Simulation summary

The (100) surface of MgZr2Be2 intermetallic (P4/mbm, no. 127) was studied in r²SCAN, where its surface energy per unit area equals 1.92 J/m2. The (001) surface of HfIrCu intermetallic (Cmcm, no. 63) was studied in r²SCAN, where its surface energy per unit area equals 2.06 J/m2. Within r²SCAN, the (116) surface of Mn3Co4Ga intermetallic (I4/mmm, no. 139) is found to have a surface energy per unit area of 2.24 J/m2. Within r²SCAN, the (112) surface of yttrium platinum aluminum silicide Y2Pt4AlSi3 (P-4m2, no. 115) is found to have a surface energy per unit area of 1.38 J/m2. Within r²SCAN, Cu2HgSnTe2S2(100) (C2, no. 5) is found to have a surface energy per unit area of 0.27 J/m2. Within r²SCAN, the (001) surface of Ir2Pd intermetallic (Immm, no. 71) is found to have a surface energy per unit area of 2.25 J/m2. Within r²SCAN, the (001) surface of gallium zirconium oxide Ga4ZrO8 (C2/m, no. 12) is found to have a surface energy per unit area of 1.06 J/m2. Within r²SCAN, the (13-1) surface of scandium indium aluminum nitride Sc11InAl12N24 (Pm, no. 6) is found to have a surface energy per unit area of 1.73 J/m2.